| formula | symmetry | case | method | remark | N(E) within ~0.2 eV of EF [states/eV per atom] |
|---|---|---|---|---|---|
| AuZn2Al6 | P-62m | on the lattice of NiZn2Al6 | PBEsol | - | 0.266 |
| PtWTi₂ | #225 | - | HSE06 | doubtful | 0.178 |
| Ag₅Ni | #65 | biaxially strained by +1.5% in the (001) plane | r2SCAN+SOC | - | 0.354 |
| PbAlTe₃ | #162 | - | LDA (VWN) | - | 0.637 |